DFT results

HSE06 predicts that SrCu$_{2}$Al (P6$_{3}$/mmc) has a calculated bandgap energy of 0.00 eV. evGW0@r2SCAN predicts that Al$_{2}$BP$_{3}$ (P3m1) (+3% [0001] uniaxial strain) has a calculated bandgap energy of 1.78 eV. HSE12 predicts that Mn$_{2}$FeGa (F$\bar{4}$3m) (biaxial ε$_{∥}$ = -1%, (001) plane) has a calculated bandgap energy of 0.00 eV. HSE06 predicts that Hf$_{2}$ZrN (Cmmm) (under uniaxial strain of +2.4% in the [010] direction, other dimensions fixed) has a calculated bandgap energy of 0.00 eV.